Relaxed structures from a DFT study of interstitial Ti at the perfect screw dislocation in Ge (Fd-3m)

They can include metastable forms and reference structures, such as a clean host or a free molecule. Learned potentials proposed many of the starting structures, and made any amorphous part.

The defect in the dipole's cell (Ge576Ti, charge +2, net moment 2 μB), relaxed in r2SCAN:
577
Lattice="21.2816 -19.7002 2.0054 20.7081 19.7002 -2.014 0 0 16.0607" pbc="T T T"
Ge 30.172 10.251 -1.001
Ge 27.838 9.48 -0.773
Ge 13.867 6.894 -0.659
Ge 13.87 9.352 -0.726
Ge 25.521 6.195 -0.561
Ge 16.19 10.187 -0.586
Ge 23.178 10.282 -0.568
Ge 16.19 12.647 -0.56
Ge 25.494 13.589 -0.608
Ge 18.555 6.132 -0.489
Ge 20.869 6.976 -0.48
Ge 20.863 9.435 -0.528
Ge 23.175 12.743 -0.519
Ge 18.505 13.482 -0.477
Ge 18.528 15.948 -0.411
Ge 18.587 3.676 -0.342
Ge 20.82 16.833 -0.318
Ge 20.733 19.286 -0.071
Ge 14.191 -0.476 0.05
Ge 16.449 0.377 -0.032
Ge 40.821 0.415 -0.006
Ge 5.846 0.473 0.082
Ge 30.06 0.553 0.286
Ge 25.74 -3.665 0.407
Ge 14.117 -2.939 0.375
Ge 5.719 2.921 0.372
Ge 36.066 3.631 0.396
Ge 28.054 -2.814 0.547
Ge 33.754 2.761 0.528
Ge 8.051 3.669 0.629
Ge 11.827 -6.294 0.749
Ge 11.838 -3.875 0.67
Ge 8.046 6.148 0.732
Ge 30.454 -6.976 0.868
Ge 31.348 6.969 0.882
Ge 10.356 9.413 1.009
Ge 31.359 9.431 0.955
Ge 9.475 -6.988 1.085
Ge 10.361 6.946 1.091
Ge 32.77 -6.177 1.225
Ge 28.994 6.28 1.216
Ge 12.695 10.178 1.236
Ge 32.765 -3.699 1.33
Ge 28.981 3.861 1.295
Ge 26.678 10.288 1.286
Ge 26.679 12.756 1.346
Ge 7.071 -2.775 1.437
Ge 12.753 2.795 1.405
Ge 15.051 6.1 1.398
Ge 17.365 9.388 1.439
Ge 24.353 9.469 1.422
Ge 15.018 13.432 1.447
Ge 22.043 6.165 1.537
Ge 17.372 6.931 1.492
Ge 24.357 7.01 1.457
Ge 19.683 10.226 1.48
Ge 19.684 12.683 1.517
Ge 21.993 13.538 1.515
Ge 4.758 -3.644 1.559
Ge 35.096 -2.931 1.58
Ge 26.704 2.922 1.588
Ge 15.072 3.639 1.551
Ge 10.756 -0.569 1.674
Ge 19.76 2.855 1.702
Ge 22.065 3.706 1.677
Ge 21.968 15.994 1.659
Ge 34.981 -0.488 1.873
Ge 37.293 0.387 1.944
Ge 26.627 0.458 1.911
Ge 17.541 -0.455 2.037
Ge 24.371 -0.397 1.994
Ge 2.307 0.447 1.984
Ge 12.973 0.367 1.965
Ge 19.841 0.402 1.982
Ge 6.979 -0.341 2.113
Ge 20.047 -16.831 2.268
Ge 22.353 -15.978 2.294
Ge 22.232 -3.698 2.303
Ge 17.595 -2.911 2.279
Ge 24.537 -2.843 2.346
Ge 37.264 2.836 2.347
Ge 22.324 -13.52 2.432
Ge 19.954 -6.999 2.439
Ge 22.268 -6.155 2.449
Ge 15.288 -3.756 2.384
Ge 4.552 3.744 2.386
Ge 17.657 -12.76 2.475
Ge 24.639 -12.682 2.51
Ge 17.648 -10.299 2.529
Ge 24.633 -10.222 2.544
Ge 19.966 -9.458 2.484
Ge 15.301 -6.212 2.524
Ge 15.336 -13.6 2.57
Ge 26.949 -6.923 2.619
Ge 10.629 -2.893 2.615
Ge 12.983 -9.494 2.736
Ge 26.95 -9.38 2.684
Ge 12.989 -7.044 2.742
Ge 29.284 -3.655 2.68
Ge 32.539 3.637 2.664
Ge 29.288 -6.128 2.81
Ge 9.202 3.006 2.763
Ge 32.544 6.109 2.809
Ge 30.085 0.6 2.926
Ge 9.107 0.596 3.048
Ge 30.175 10.266 3.018
Ge 33.973 -7.067 3.228
Ge 8.302 -6.131 3.163
Ge 30.188 3.007 3.217
Ge 11.547 6.108 3.17
Ge 8.32 -3.657 3.282
Ge 31.59 -2.879 3.336
Ge 11.554 3.638 3.316
Ge 27.842 7.02 3.288
Ge 13.86 9.386 3.299
Ge 27.845 9.479 3.273
Ge 13.872 6.921 3.364
Ge 16.19 10.185 3.434
Ge 23.175 10.272 3.445
Ge 25.49 13.576 3.394
Ge 18.548 6.124 3.525
Ge 25.522 6.201 3.462
Ge 20.863 6.97 3.533
Ge 20.859 9.428 3.488
Ge 16.182 12.641 3.469
Ge 23.174 12.731 3.494
Ge 18.499 13.465 3.534
Ge 36.27 -3.815 3.556
Ge 38.637 -2.981 3.633
Ge 3.559 -2.837 3.63
Ge 16.263 2.814 3.618
Ge 25.537 3.743 3.591
Ge 23.234 2.892 3.708
Ge 18.575 3.665 3.669
Ge 18.535 15.917 3.685
Ge 20.811 16.834 3.706
Ge 38.56 -0.383 3.891
Ge 27.961 -0.341 3.863
Ge 3.387 -0.394 3.981
Ge 21.003 -0.422 4.022
Ge 16.309 0.368 3.989
Ge 23.285 0.439 3.991
Ge 33.955 0.365 4.005
Ge 40.876 0.418 3.986
Ge 20.712 19.283 3.986
Ge 13.991 -0.492 4.099
Ge 5.645 0.46 4.065
Ge 23.53 -16.801 4.272
Ge 18.868 -16.017 4.309
Ge 18.763 -3.731 4.303
Ge 21.068 -2.876 4.279
Ge 31.736 -0.565 4.301
Ge 18.789 -6.189 4.44
Ge 25.735 -3.642 4.421
Ge 14.114 -2.94 4.389
Ge 5.716 2.922 4.39
Ge 36.043 3.665 4.4
Ge 18.836 -13.557 4.46
Ge 25.81 -13.5 4.519
Ge 21.154 -12.715 4.45
Ge 21.141 -10.255 4.494
Ge 23.461 -9.415 4.536
Ge 16.475 -7.027 4.519
Ge 23.45 -6.953 4.483
Ge 28.05 -2.775 4.536
Ge 14.159 -12.779 4.62
Ge 16.479 -9.487 4.552
Ge 25.77 -6.108 4.58
Ge 11.781 -3.689 4.645
Ge 33.736 2.799 4.586
Ge 28.131 -12.688 4.695
Ge 14.163 -10.324 4.693
Ge 28.126 -10.23 4.708
Ge 11.782 -6.167 4.749
Ge 7.994 3.857 4.686
Ge 7.999 6.276 4.763
Ge 30.453 -6.992 4.889
Ge 31.352 6.953 4.884
Ge 30.457 -9.454 4.964
Ge 10.356 9.418 5.027
Ge 31.356 9.419 4.962
Ge 9.469 -6.968 5.111
Ge 10.354 6.959 5.1
Ge 32.818 -6.326 5.229
Ge 29.039 6.152 5.245
Ge 32.728 -3.904 5.297
Ge 29.036 3.674 5.349
Ge 12.686 10.19 5.284
Ge 26.66 10.313 5.299
Ge 7.083 -2.817 5.418
Ge 15.05 6.084 5.412
Ge 24.347 9.469 5.439
Ge 26.662 12.768 5.366
Ge 12.765 2.756 5.452
Ge 17.371 6.925 5.509
Ge 24.347 7.01 5.474
Ge 17.366 9.386 5.459
Ge 19.685 10.228 5.497
Ge 19.686 12.69 5.539
Ge 15.005 13.425 5.475
Ge 22 13.542 5.527
Ge 4.766 -3.665 5.562
Ge 35.025 -3.023 5.612
Ge 26.705 2.921 5.605
Ge 15.081 3.617 5.57
Ge 22.034 6.169 5.551
Ge 9.076 0.549 5.688
Ge 19.752 2.856 5.713
Ge 22.057 3.711 5.689
Ge 21.98 16.001 5.674
Ti 37.41 -2.066 5.751
Ge 35.179 -0.413 5.948
Ge 26.83 0.474 5.893
Ge 17.535 -0.458 6.002
Ge 6.861 -0.39 5.978
Ge 24.511 -0.389 6.003
Ge 19.817 0.401 5.97
Ge 37.466 0.564 5.979
Ge 12.856 0.322 6.129
Ge 2.305 0.441 6.054
Ge 20.057 -16.827 6.273
Ge 22.366 -15.986 6.306
Ge 22.244 -3.688 6.322
Ge 17.587 -2.912 6.284
Ge 22.331 -13.526 6.445
Ge 15.283 -3.761 6.402
Ge 24.555 -2.834 6.374
Ge 37.267 2.987 6.38
Ge 4.547 3.742 6.4
Ge 17.659 -12.749 6.493
Ge 24.647 -12.688 6.525
Ge 17.651 -10.288 6.546
Ge 19.97 -9.45 6.502
Ge 19.959 -6.991 6.459
Ge 15.301 -6.218 6.531
Ge 22.276 -6.147 6.467
Ge 15.335 -13.572 6.595
Ge 24.633 -10.229 6.558
Ge 26.946 -6.95 6.627
Ge 9.204 2.872 6.63
Ge 12.977 -9.494 6.72
Ge 26.959 -9.417 6.693
Ge 12.979 -7.034 6.706
Ge 29.258 -3.661 6.674
Ge 32.496 3.647 6.718
Ge 29.271 -6.133 6.823
Ge 10.63 -3.022 6.779
Ge 32.519 6.122 6.833
Ge 31.717 -0.604 6.941
Ge 30.172 10.252 7.028
Ge 10.728 -0.614 7.063
Ge 8.281 -6.127 7.189
Ge 11.528 6.103 7.178
Ge 33.957 -7.054 7.311
Ge 8.281 -3.659 7.332
Ge 31.605 -3.01 7.253
Ge 11.514 3.63 7.299
Ge 27.832 7.03 7.252
Ge 13.869 9.352 7.309
Ge 27.839 9.48 7.257
Ge 30.188 2.88 7.38
Ge 13.867 6.894 7.372
Ge 25.493 13.588 7.423
Ge 18.555 6.133 7.544
Ge 25.521 6.194 7.469
Ge 20.862 9.437 7.509
Ge 16.189 10.187 7.45
Ge 23.178 10.282 7.463
Ge 16.186 12.648 7.495
Ge 23.174 12.743 7.516
Ge 3.582 -2.84 7.635
Ge 16.282 2.823 7.645
Ge 25.532 3.738 7.609
Ge 20.869 6.978 7.552
Ge 18.502 13.484 7.554
Ge 36.224 -3.832 7.679
Ge 23.226 2.892 7.713
Ge 18.587 3.676 7.689
Ge 20.818 16.834 7.716
Ge 38.618 -2.989 7.798
Ge 18.527 15.942 7.776
Ge 33.839 0.343 7.909
Ge 3.53 -0.392 8.007
Ge 20.979 -0.422 8.009
Ge 27.853 -0.386 8.026
Ge 38.521 -0.422 7.987
Ge 16.449 0.377 7.998
Ge 23.279 0.436 7.955
Ge 40.823 0.404 8.021
Ge 20.722 19.285 7.975
Ge 14.191 -0.476 8.08
Ge 5.847 0.473 8.114
Ge 23.521 -16.802 8.302
Ge 18.91 -15.994 8.328
Ge 18.755 -3.725 8.315
Ge 21.061 -2.875 8.29
Ge 30.068 0.558 8.327
Ge 25.746 -3.663 8.44
Ge 14.117 -2.939 8.405
Ge 5.718 2.921 8.403
Ge 18.847 -13.536 8.476
Ge 25.811 -13.5 8.545
Ge 21.165 -12.709 8.462
Ge 21.146 -10.252 8.508
Ge 16.466 -7.026 8.536
Ge 23.45 -6.958 8.499
Ge 18.781 -6.185 8.455
Ge 36.046 3.662 8.473
Ge 14.142 -12.766 8.647
Ge 16.473 -9.486 8.57
Ge 23.464 -9.416 8.55
Ge 25.77 -6.124 8.594
Ge 28.063 -2.814 8.588
Ge 33.739 2.781 8.573
Ge 14.145 -10.298 8.708
Ge 11.838 -3.876 8.699
Ge 8.051 3.669 8.659
Ge 28.124 -12.666 8.763
Ge 28.122 -10.213 8.756
Ge 11.827 -6.295 8.778
Ge 8.046 6.148 8.763
Ge 30.453 -6.977 8.902
Ge 31.346 6.974 8.913
Ge 30.46 -9.444 8.983
Ge 10.357 9.414 9.041
Ge 31.358 9.435 8.984
Ge 9.475 -6.988 9.115
Ge 10.361 6.947 9.122
Ge 28.993 6.281 9.247
Ge 32.767 -6.178 9.267
Ge 28.98 3.863 9.327
Ge 12.694 10.184 9.268
Ge 26.679 10.288 9.316
Ge 32.757 -3.699 9.379
Ge 12.754 2.795 9.435
Ge 15.051 6.102 9.43
Ge 26.679 12.756 9.377
Ge 7.071 -2.775 9.468
Ge 17.371 6.934 9.524
Ge 24.357 7.011 9.487
Ge 17.364 9.392 9.475
Ge 24.353 9.47 9.453
Ge 19.68 10.236 9.513
Ge 15.006 13.472 9.483
Ge 21.988 13.543 9.546
Ge 4.758 -3.644 9.593
Ge 26.704 2.921 9.619
Ge 15.072 3.64 9.581
Ge 22.043 6.166 9.568
Ge 19.676 12.695 9.562
Ge 35.08 -2.934 9.666
Ge 10.757 -0.569 9.704
Ge 19.761 2.855 9.732
Ge 22.066 3.707 9.708
Ge 21.964 16 9.7
Ge 34.972 -0.484 9.93
Ge 26.631 0.457 9.94
Ge 24.373 -0.397 10.023
Ge 2.299 0.445 10.013
Ge 12.973 0.367 9.995
Ge 19.841 0.402 10.012
Ge 37.282 0.384 10.011
Ge 17.541 -0.454 10.067
Ge 6.979 -0.341 10.145
Ge 20.043 -16.836 10.312
Ge 22.353 -15.983 10.327
Ge 22.234 -3.698 10.333
Ge 17.595 -2.911 10.309
Ge 15.288 -3.755 10.414
Ge 24.539 -2.843 10.377
Ge 37.259 2.837 10.396
Ge 4.55 3.743 10.417
Ge 22.321 -13.523 10.465
Ge 17.659 -12.754 10.512
Ge 24.638 -12.685 10.541
Ge 19.968 -9.456 10.516
Ge 19.954 -6.997 10.47
Ge 22.269 -6.155 10.48
Ge 15.331 -13.571 10.61
Ge 17.649 -10.293 10.561
Ge 24.632 -10.224 10.575
Ge 15.301 -6.211 10.555
Ge 10.629 -2.893 10.645
Ge 26.949 -9.382 10.716
Ge 26.95 -6.924 10.651
Ge 29.299 -3.657 10.724
Ge 32.535 3.653 10.711
Ge 12.983 -9.493 10.768
Ge 12.989 -7.043 10.773
Ge 29.288 -6.13 10.847
Ge 9.202 3.006 10.793
Ge 32.541 6.121 10.841
Ge 30.09 0.599 10.969
Ge 30.175 10.267 11.05
Ge 9.107 0.596 11.078
Ge 8.302 -6.131 11.193
Ge 30.186 3.007 11.25
Ge 11.549 6.11 11.201
Ge 33.975 -7.063 11.27
Ge 8.32 -3.657 11.312
Ge 11.554 3.639 11.346
Ge 27.842 7.021 11.319
Ge 13.863 9.391 11.329
Ge 27.845 9.48 11.304
Ge 31.605 -2.893 11.405
Ge 13.872 6.926 11.395
Ge 25.489 13.576 11.424
Ge 25.522 6.201 11.492
Ge 20.858 9.432 11.518
Ge 16.189 10.204 11.464
Ge 23.175 10.274 11.475
Ge 16.182 12.663 11.499
Ge 23.171 12.734 11.524
Ge 36.279 -3.771 11.644
Ge 16.264 2.815 11.648
Ge 25.538 3.744 11.621
Ge 18.548 6.125 11.555
Ge 20.863 6.973 11.563
Ge 18.494 13.51 11.572
Ge 38.574 -2.9 11.749
Ge 3.557 -2.836 11.661
Ge 23.235 2.893 11.738
Ge 18.576 3.666 11.699
Ge 18.482 15.97 11.716
Ge 20.783 16.831 11.737
Ge 27.962 -0.343 11.894
Ge 3.383 -0.392 12.012
Ge 38.541 -0.442 11.955
Ge 16.31 0.369 12.019
Ge 23.286 0.439 12.019
Ge 40.841 0.411 12.018
Ge 20.704 19.284 12.013
Ge 13.991 -0.491 12.13
Ge 21.004 -0.421 12.051
Ge 33.954 0.377 12.061
Ge 5.642 0.46 12.094
Ge 23.528 -16.804 12.307
Ge 18.763 -3.73 12.333
Ge 21.068 -2.876 12.308
Ge 31.74 -0.567 12.341
Ge 18.865 -16.019 12.352
Ge 14.114 -2.939 12.419
Ge 5.716 2.922 12.42
Ge 18.835 -13.558 12.496
Ge 21.153 -12.716 12.483
Ge 21.141 -10.255 12.525
Ge 16.476 -7.025 12.55
Ge 23.45 -6.953 12.514
Ge 18.79 -6.187 12.471
Ge 25.736 -3.642 12.452
Ge 36.06 3.654 12.466
Ge 25.809 -13.501 12.551
Ge 16.479 -9.483 12.586
Ge 23.461 -9.415 12.567
Ge 25.77 -6.109 12.611
Ge 28.051 -2.777 12.57
Ge 33.744 2.807 12.614
Ge 14.158 -12.772 12.668
Ge 28.13 -12.688 12.725
Ge 14.163 -10.319 12.728
Ge 28.127 -10.232 12.74
Ge 11.781 -3.688 12.676
Ge 7.995 3.858 12.715
Ge 11.782 -6.167 12.781
Ge 8.001 6.278 12.793
Ge 30.461 -6.991 12.923
Ge 31.352 6.956 12.919
Ge 30.456 -9.452 12.996
Ge 31.356 9.421 12.995
Ge 9.468 -6.968 13.141
Ge 10.356 6.963 13.13
Ge 10.362 9.423 13.056
Ge 32.815 -6.303 13.261
Ge 32.822 -3.883 13.342
Ge 29.039 6.153 13.277
Ge 12.691 10.202 13.313
Ge 26.66 10.314 13.33
Ge 7.083 -2.817 13.448
Ge 29.036 3.675 13.382
Ge 15.05 6.085 13.441
Ge 26.661 12.769 13.396
Ge 12.765 2.757 13.482
Ge 17.371 6.927 13.538
Ge 24.348 7.01 13.504
Ge 17.366 9.389 13.483
Ge 24.347 9.47 13.468
Ge 19.683 10.233 13.526
Ge 15.01 13.474 13.5
Ge 4.766 -3.664 13.592
Ge 35.098 -2.94 13.643
Ge 26.705 2.922 13.635
Ge 15.081 3.618 13.6
Ge 22.034 6.169 13.58
Ge 19.683 12.696 13.56
Ge 21.997 13.546 13.557
Ge 9.075 0.549 13.719
Ge 19.753 2.856 13.743
Ge 22.058 3.711 13.718
Ge 21.978 16.006 13.693
Ge 26.827 0.474 13.922
Ge 17.536 -0.457 14.031
Ge 35.184 -0.478 13.962
Ge 6.859 -0.389 14.007
Ge 24.509 -0.389 14.033
Ge 19.818 0.402 14
Ge 37.437 0.389 14.022
Ge 2.296 0.441 14.082
Ge 12.855 0.323 14.159
Ge 20.053 -16.836 14.315
Ge 22.359 -15.989 14.337
Ge 17.587 -2.911 14.314
Ge 15.283 -3.759 14.433
Ge 22.242 -3.688 14.352
Ge 24.553 -2.835 14.402
Ge 37.279 2.83 14.392
Ge 4.546 3.743 14.43
Ge 22.33 -13.529 14.477
Ge 17.658 -12.749 14.528
Ge 19.97 -9.45 14.533
Ge 19.959 -6.991 14.489
Ge 22.275 -6.147 14.497
Ge 15.34 -13.586 14.63
Ge 24.645 -12.689 14.556
Ge 17.652 -10.29 14.577
Ge 24.632 -10.231 14.589
Ge 15.301 -6.216 14.562
Ge 26.958 -9.418 14.723
Ge 12.979 -7.032 14.738
Ge 26.945 -6.953 14.658
Ge 29.261 -3.665 14.705
Ge 9.203 2.872 14.66
Ge 32.5 3.643 14.747
Ge 12.977 -9.491 14.755
Ge 10.63 -3.022 14.809
Ge 29.268 -6.135 14.85
Ge 32.523 6.117 14.864
Ge 31.711 -0.616 14.979
Ge 10.727 -0.613 15.093
Ge 8.281 -6.128 15.22
Ge 11.528 6.104 15.207
Ge 33.971 -7.041 15.331
Ge 31.612 -3.026 15.26
Ge 11.514 3.631 15.329
Ge 27.832 7.03 15.283
Ge 8.28 -3.659 15.362
Ge 30.191 2.878 15.41
Ge 36.274 -3.771 15.637
Ge 25.532 3.738 15.64
Ge 38.569 -2.899 15.731
Ge 3.58 -2.839 15.663
Ge 16.282 2.822 15.674
Ge 23.226 2.892 15.744
Ge 33.841 0.328 15.906
Ge 3.528 -0.391 16.032
Ge 20.979 -0.422 16.039
Ge 38.542 -0.448 16.008
Ge 23.279 0.436 15.985
Ge 27.844 -0.386 16.056
Ge 23.52 -16.802 16.331
Ge 18.755 -3.725 16.345
Ge 21.06 -2.875 16.32
Ge 18.875 -16.013 16.357
Ge 18.843 -13.557 16.504
Ge 21.157 -12.715 16.492
Ge 21.144 -10.258 16.538
Ge 23.448 -6.96 16.529
Ge 18.781 -6.185 16.485
Ge 25.811 -13.5 16.575
Ge 16.473 -9.486 16.6
Ge 23.461 -9.418 16.58
Ge 16.466 -7.027 16.566
Ge 25.768 -6.125 16.622
Ge 14.146 -12.771 16.677
Ge 14.147 -10.303 16.739
Ge 28.124 -12.666 16.792
Ge 28.123 -10.213 16.785
Ge 30.461 -9.444 17.011
